## a free-standing (100) film of 6 cation layers cut from polar orthorhombic (Pca21) Hf0.5Zr0.5O2, polar axis c, Hf and Zr in alternate planes, with 1 × (O added as a peroxide) on each face per 26 Å² cell
PBEsol on r2SCAN+rVV10 geometries results
remark: not checked against measurements
surface energy γ (mean of both faces, relative to the crystal and free O2 at 0 K): 1.49 J m-2
relative energy (references: bulk monoclinic P21/c and free O2, 0 K): 451.3 meV per cation
parent bulk phase energy with the monoclinic (P21/c) bulk set to zero: 55.2 meV per cation
energy of the peroxide-bearing film minus that of the bare film and the O2 consumed, per added O: -0.081 eV
E_vac(P+ face) − E_vac(P− face): -0.17 eV

## Pca2_1 ZrO2 (110) slab in vacuum (8 cation layers), polar axis c, with 1 × (O replaced by 2 Cl) on each face per 37 Å² cell
r2SCAN on r2SCAN+rVV10 geometries results
remark: not checked against measurements
surface energy γ (mean of both faces, relative to the crystal and free HCl and H2O at 0 K): 0.53 J m-2
energy with respect to the bulk monoclinic (P21/c) phase and isolated HCl and H2O molecules at 0 K: 202.9 meV per cation
parent bulk phase energy with the monoclinic (P21/c) bulk set to zero: 50.0 meV per cation
formation energy of the Cl-substituted slab from the clean slab and HCl with loss of H2O, per O replaced by 2 Cl (negative if favourable): -2.613 eV
magnitude of the vacuum-level step across the film: 0.00 eV

## slab model of the orthorhombic Pbcn HfO2 (010) surface (free-standing, 4 cation layers), indexed on a 4.9 × 5.7 × 5.2 Å cell, bare
r2SCAN+rVV10 results
remark: not checked against measurements
surface energy γ (mean of both faces): 1.74 J m-2
energy difference E − Em (m: bulk monoclinic P21/c phase): 812.4 meV per cation
parent bulk phase energy with the monoclinic (P21/c) bulk set to zero: 120.4 meV per cation
magnitude of the vacuum-level step across the film: 0.00 eV